{"compound": "orthorhombic Mo1 O6 W1", "space_group": "Pnma", "method": "r2SCAN+U", "formation energy per atom [eV per atom]": -2.02}
{"compound": "orthorhombic GaOCl (gallium oxychloride)", "space_group": "Pca21", "method": "optB86b-vdW", "formation energy per atom [eV per atom]": -1.66}
{"compound": "tetragonal Ba1 La3 Sb2 Te4 Y2", "space_group": "P4/mmm", "method": "r2SCAN+rVV10", "formation energy per atom [eV per atom]": -1.65}
{"compound": "BaCaAu4O8", "space_group": "I-4", "method": "DFT-HSE06", "formation energy per atom [eV per atom]": -1.00}
{"compound": "rhombohedral Cu15 Y2", "space_group": "R-3m", "method": "DFT-r2SCAN", "formation energy per atom [eV per atom]": -0.11}
{"compound": "Cs3Rb3Sr4Nb2O12", "space_group": "C2/m", "method": "r2SCAN+rVV10", "formation energy per atom [eV per atom]": -2.56}
{"compound": "tetragonal Bi2 O4 Pb1", "space_group": "P-4", "method": "optB86b-vdW", "formation energy per atom [eV per atom]": -1.24}
{"compound": "hexagonal Al3 Ni1 Si2 Y3", "space_group": "P-62m", "method": "DFT-r2SCAN", "formation energy per atom [eV per atom]": -0.76}
{"compound": "rhombohedral Ca3 Ir2", "space_group": "R-3", "method": "DFT-r2SCAN", "formation energy per atom [eV per atom]": -0.24}
{"compound": "tetragonal Al1 Ca1 Pd1 Si2", "space_group": "I-4m2", "method": "DFT-r2SCAN", "formation energy per atom [eV per atom]": -0.66}
{"compound": "hexagonal P1 Pt1 Sc1", "space_group": "P63mc", "method": "DFT-r2SCAN", "formation energy per atom [eV per atom]": -1.32}
{"compound": "hexagonal C4 Ge3 Hf2 Nb4", "space_group": "P-6m2", "method": "DFT-r2SCAN", "formation energy per atom [eV per atom]": -0.63}
{"compound": "LaSc18Hf5N24", "space_group": "I4/mmm", "method": "DFT-r2SCAN", "formation energy per atom [eV per atom]": -2.12}
{"compound": "monoclinic Mg5 O36 Pt1 V12", "space_group": "C2/m", "system": "without spin polarization", "method": "DFT-r2SCAN", "formation energy per atom [eV per atom]": -2.54}
{"compound": "monoclinic Au1 Br28 C15 Hf30 Sn1 Te1", "space_group": "Cm", "method": "DFT-r2SCAN", "formation energy per atom [eV per atom]": -1.28}
{"compound": "trigonal Cr1 Ge3 Te5", "space_group": "P3m1", "method": "r2SCAN+rVV10", "formation energy per atom [eV per atom]": -0.18}